Computed values

DD-RSH-CAM predicts that an Au-on-Si substitution in 3C-carborundum in #216 has a d_min(Au–C), q = +2 of 2.09 angstrom, an off-centre displacement of the Au atom at charge +2 of 0.02 angstrom, a d_min(Au–C), q = +1 of 2.10 angstrom, an off-centre displacement of the Au atom at charge +1 of 0.01 angstrom, a d_min(Au–C), q = 0 of 2.13 angstrom and an off-centre displacement of the Au atom at charge 0 of 0.01 angstrom.